DFT results

Al0.51B0.32Zr0.17O1.58 glass / r2SCAN (remark: a learned potential made the glass) / static k value: 8.730
Hf0.63Si0.25La0.12O1.94 glass / r2SCAN (remark: a learned potential made the glass) / static k value: 16.027
amorphous Al51Hf49 oxynitride with 24% N / r2SCAN (remark: a learned potential made the glass) / static k value: 15.222
aluminum silicon oxynitride glass (Si/(Al+Si) = 0.38, N/(N+O) = 0.12) / r2SCAN (remark: a learned potential made the glass) / static k value: 7.351
Ge0.1Sb0.33Se0.57 glass / r2SCAN (remark: a learned potential made the glass) / static k value: 22.587
Nb0.53Ta0.39Ge0.08O2.46 glass / r2SCAN (remark: a learned potential made the glass) / static k value: 21.011
Si0.4Sb0.22Te0.38 glass / r2SCAN (remark: a learned potential made the glass) / static k value: 16.831
Si0.51B0.32Ge0.17O1.84 glass / r2SCAN (remark: a learned potential made the glass) / static k value: 3.951
In0.7Sn0.18Zn0.12Ox glass / r2SCAN (remark: a learned potential made the glass) / static k value: 16.016
amorphous Nb12Ba9Te79 oxide / r2SCAN (remark: a learned potential made the glass) / static k value: 22.573
Zn0.64Si0.28In0.08O1.32 glass / r2SCAN (remark: a learned potential made the glass) / static k value: 9.763
Hf0.58Al0.17Sc0.15Mg0.1O1.74 glass / r2SCAN (remark: a learned potential made the glass) / static k value: 17.260
Hf0.83La0.12Al0.05O1.92 glass / r2SCAN (remark: a learned potential made the glass) / static k value: 19.366
silicon-nitrogen-hydrogen glass (68 at.% Si, 14 at.% N and 18 at.% H, density 2.015 g/cm³) / r2SCAN (remark: a learned potential made the glass) / static k value: 10.785
As0.38Se0.62 glass / r2SCAN (remark: a learned potential made the glass) / static k value: 11.340
silicon calcium oxynitride glass (Ca/(Si+Ca) = 0.17, N/(N+O) = 0.61) / r2SCAN (remark: a learned potential made the glass) / static k value: 8.621
Ge0.16Sb0.13Te0.42Se0.29 glass / r2SCAN (remark: a learned potential made the glass) / static k value: 26.505
Hf0.83Si0.17Ox glass / r2SCAN (remark: a learned potential made the glass) / static k value: 16.151
amorphous Hf43La38Ta19 oxide / r2SCAN (remark: a learned potential made the glass) / static k value: 21.006
Sn0.8Hf0.2Ox glass / r2SCAN (remark: a learned potential made the glass) / static k value: 14.995
amorphous Ta78Zr22 oxide / r2SCAN (remark: a learned potential made the glass) / static k value: 19.353
Si0.12Sb0.27Se0.61 glass / r2SCAN (remark: a learned potential made the glass) / static k value: 17.485
Al0.63P0.3Si0.07O1.83 glass / r2SCAN (remark: a learned potential made the glass) / static k value: 6.093
Ge0.36S0.64 glass / r2SCAN (remark: a learned potential made the glass) / static k value: 7.244
silicon aluminum oxynitride glass (Al/(Si+Al) = 0.42, N/(N+O) = 0.49) / r2SCAN (remark: a learned potential made the glass) / static k value: 8.011
Ge0.73Si0.11Zn0.1Ti0.06O1.9 glass / r2SCAN (remark: a learned potential made the glass) / static k value: 6.980
Ti0.61Hf0.32Al0.07O1.96 glass / r2SCAN (remark: a learned potential made the glass) / static k value: 24.591
Ge0.3Se0.35S0.35 glass / r2SCAN (remark: a learned potential made the glass) / static k value: 6.549
amorphous Ta68Si13Ti13Ga6 oxide / r2SCAN (remark: a learned potential made the glass) / static k value: 15.925
amorphous Al67Mg24Si9 oxide / r2SCAN (remark: a learned potential made the glass) / static k value: 8.113
Si0.65P0.17B0.13Y0.05O2 glass / r2SCAN (remark: a learned potential made the glass) / static k value: 4.377
Si0.61Mg0.39O1.61 glass / r2SCAN (remark: a learned potential made the glass) / static k value: 5.852